Computed values

FeAsP (space group P41212) by PBE → maximum site-projected spin moment 1.440 μB
CrSnTe3, sheet by PBEsol → maximum site-projected spin moment 2.996 μB
ScRuNi2O6 (space group R3, No. 146) by rSCAN (remark: not the ground state) → maximum site-projected spin moment 1.927 μB
MgCoO2 (space group Cm) by PBE → maximum site-projected spin moment 2.365 μB
La2Ni2Tl (space group Pbam, No. 55) by PBE → maximum site-projected spin moment 0.000 μB
Gd2PdGa8Al4 (space group P4/nbm) by PBE+U → maximum site-projected spin moment 6.930 μB
KRbMn2F6 (space group Fm-3m) by PBEsol → maximum site-projected spin moment 4.461 μB
Lu2MnS4 thiospinel, +1.5% axial strain in the [110] direction by PBE → maximum site-projected spin moment 4.674 μB
Sr3Mg2Ni8Sn (space group C2/m, No. 12) by PBE → maximum site-projected spin moment 0.000 μB
Li5Fe2Mn5O12 (space group C2, No. 5) by PBE+U → maximum site-projected spin moment 4.390 μB
MoVS2Se2 (space group P3m1, No. 156), under biaxial strain of +3% in the (0001) plane, other dimensions fixed by PBE+D3(BJ) → maximum site-projected spin moment 0.758 μB, strain energy 21.64 meV/atom, mean in-plane stress (negative in compression) 6.227 GPa
Mn2ZrTiO6 (space group R3, No. 146), +1.5% axial strain in the [1-100] direction by PBE+U → maximum site-projected spin moment 4.534 μB